{"compound": "interstitial O in amorphous Ga-Zn oxide (Ga:Zn = 2:1)", "system": "at a site where it rests at charge 0 as a peroxide ion, with O bonded to Ga at 1.96 Å, Zn at 2.02 Å, and O bonded to Zn at 1.98 Å, Ga at 1.98 Å, Fermi level at the conduction band minimum, against ½O2", "method": "r2SCAN meta-GGA", "remark": "a learned potential made the glass; not checked against measurements, and a related check on crystals missed; one site in one model", "E_form, charge state 0 [eV]": 0.91}
{"compound": "Al₂O₃/GaN(0001) with Al_Ga near the interface", "system": "0.8 Å into the GaN from interface 1, the Ga face, (0001), of GaN against Al2O3, at a site bonded to 3 N + 1 O, Fermi level at the VBM of GaN, against fcc Al and α-Ga", "method": "r2SCAN meta-GGA", "remark": "one site in one model; not checked against measurements", "E_form(q = 0) [eV]": -2.04}
{"compound": "atomic H adsorbed on Si-terminated C54-TiSi2(111) precovered with 5.9 I per nm²", "system": "lateral cell area: 1.36 nm²", "method": "RPBE//rev-vdW-DF2", "remark": "the same calculation in rev-vdW-DF2 missed its lab check on clean surfaces; the surface itself rearranges; the layer has a lower arrangement that the search missed", "reaction energy of formation from gaseous H₂ [eV]": 0.22, "ΔΔE_ads vs. clean surface (positive = weaker binding) [eV]": 0.35}
{"compound": "SiH₃SiH₂ adsorbed on silicon-terminated CoSi₂(111) with a precoverage of 2.7 cyclopentadienyl per nm²", "system": "lateral cell area: 1.49 nm²", "method": "optB88-vdW//rev-vdW-DF2", "remark": "the same calculation in rev-vdW-DF2 missed its lab check on clean surfaces; the layer rearranges into a higher form than its reference, and a lower one may exist; the search may have missed a lower arrangement of the layer", "ΔE_form (ref. SiH₄(g) and H₂(g)) [eV]": -0.81}
{"compound": "interstitial C near the interface of Al2O3 on 4H-SiC(0001)", "system": "0.7 Å into the amorphous Al2O3 from interface 1, the Si face, (0001), of 4H-SiC against Al2O3, bonded to 1 C + 3 Si at charge +2, bonded to 4 Si at charge -2, Fermi level at the VBM of 4H-SiC, against graphite", "method": "HSE06 hybrid DFT", "remark": "one site in one model; includes a wider rearrangement of the stack; its depth differs with its charge; not checked against measurements", "E_form(q = +2) [eV]": 0.87, "E_form(q = +1) [eV]": 3.73}
{"compound": "O interstitial near the polar-face interfaces of SiO₂ on 4H-SiC, model 3", "system": "0.7 Å into the amorphous SiO2 from interface 1, the Si face, (0001), of 4H-SiC against SiO2, bonded to 1 C + 1 Si at charge +2, bonded to 2 Si at charge -2, Fermi level at the VBM of 4H-SiC, against O2 molecules", "method": "HSE06 hybrid DFT", "remark": "one site in one model; not checked against measurements", "E_form(q = +2) [eV]": -4.48, "E_form(q = +1) [eV]": -3.86, "E_form(q = 0) [eV]": -3.58, "E_form(q = -2) [eV]": 3.74}
{"compound": "near-interface V_N in a pseudomorphic Al₀.₅Ga₀.₅N/GaN(0001) heterostructure", "system": "6.1 Å into the Al0.5Ga0.5N from interface 1, the Ga face, (0001), of GaN against Al0.5Ga0.5N, at a site bonded to 2 Al + 2 Ga, Fermi level at the VBM of GaN, against N2 molecules", "method": "r2SCAN meta-GGA", "remark": "one site in one model; not checked against measurements", "E_form(q = +3) [eV]": 2.61, "E_form(q = +2) [eV]": 2.58, "E_form(q = +1) [eV]": 2.56, "E_form(q = 0) [eV]": 5.20, "E_form(q = -1) [eV]": 8.22}
{"compound": "CHC(O)O* on Rh(100)", "method": "rev-vdW-DF2", "remark": "this method missed its lab check", "formation energy referenced to gas-phase CH₄, H₂O and H₂ [eV]": 2.52}